First-principles data

| crystal | symmetry | case | method | remark | result |
|---|---|---|---|---|---|
| 6H-BaFeO3 | P63/mmc | Ir substituting for Fe (site 1 of 2), 1 in 6 | HSE | - | density of states within about 0.4 eV of the Fermi level 0.062 states/eV per atom; spin polarisation near the Fermi level -88.35 %; net spin moment of the cell 23 μB; largest spin moment on one atom 4.079 μB |
| LaN2 | I4/mmm | neutral La interstitial, 24-atom cell | r²SCAN | - | density of states within about 0.4 eV of the Fermi level 0.452 states/eV per atom |
| TaIr2Cu | I4/mmm | Pd_Ir, site fraction 1/16 | r²SCAN | - | density of states within about 0.4 eV of the Fermi level 0.487 states/eV per atom |
| Nb6RhAu | Pm-3 | Nb_Rh^{×}, 32-atom supercell | BEEF-vdW | - | density of states within about 0.4 eV of the Fermi level 0.980 states/eV per atom |
| Zr2VMnGe2 | P-4m2 | Cu substituting for Mn, 1 in 4 | r²SCAN | doubtful | density of states within about 0.4 eV of the Fermi level 0.530 states/eV per atom; spin polarisation near the Fermi level -9.86 %; net spin moment of the cell 1.368 μB; largest spin moment on one atom 3.331 μB |
| NbIrNi4 | F-43m | - | r²SCAN | - | density of states within about 0.4 eV of the Fermi level 1.025 states/eV per atom |
| ZrTaC2 | P3m1 | Hf substituting for Ta (site 2 of 3), 1 in 9 | SG4 | - | density of states within about 0.4 eV of the Fermi level 0.264 states/eV per atom |
| MgLaPdSi2 | I-4m2 | Mg_Pd^{×}, 25-atom supercell | r²SCAN | - | density of states within about 0.4 eV of the Fermi level 0.258 states/eV per atom |